compound & symmetry & case & theory & remark & mean electron mass [electron masses] \\
\hline
gallium aluminum nitride Ga5AlN6 & #21 & - & DFT-r2SCAN & - & 0.20 \\
beryllium magnesium cadmium selenide Be3MgCd2Se6 & #5 & - & DFT-r2SCAN & - & 0.20 \\
NaCa2PO & #123 & - & mBEEF & - & 0.32 \\
Be2SnGeP2As2 & #5 & - & DFT (LDA) & - & 0.30 \\
BaMgC2O6 & #148 & - & DFT (LDA) & - & 0.95 \\
calcium vanadium palladium oxide CaV2PdO8 & #147 & - & TASK & doubtful & 2.99 \\
NaBaCaAgBr6 & #146 & - & TASK & - & 0.70 \\
BaHSI & #186 & - & DFT-PBEsol & - & 0.72 \\
Sb3GaP4 & #156 & - & HISS+SOC & - & 0.43 \\
Zn3In3As2PTe3 & #8 & - & r²SCAN+SOC & - & 0.06 \\
GeSn2S2Se4 & #156 & - & TASK & - & 0.42 \\
Si2GeS6 & #43 & - & DFT-r2SCAN & - & 0.94 \\
ordered OsSi0.75Ge0.25 & #146 & - & MS-PBEl & - & 1.43 \\
potassium cadmium titanium oxide K2CdTiO4 & #82 & - & vdW-DF3-opt2 & - & 0.70 \\
K4AuHCl2 & #10 & - & DFT-PBEsol & - & 0.53 \\
magnesium cadmium mercury selenide MgCdHgSe3 & #156 & - & GLLB-SC & - & 0.08 \\
barium palladium telluride BaPdTe & #216 & - & rVV10 & - & 0.06 \\
KAlSe2O8 & C2/m & - & DFT-PBEsol & - & 0.61 \\
TeSO4 & #46 & - & r²SCAN+D4 & - & 0.62 \\
ordered Ga0.5Al0.5N & #156 & at 6 GPa & DFT (LDA) & - & 0.26 \\
RbNa2BN2 & I4/mmm & - & PBEsol+D3(BJ) & - & 0.38 \\
potassium beryllium oxide K2BeO2 & #139 & - & BEEF-vdW & - & 0.51 \\
Ca3SeC3 & #65 & - & vdW-DF-C09 & - & 0.39 \\
La2TeSeO6F2 & #1 & - & DFT-PBEsol & doubtful & 1.89 \\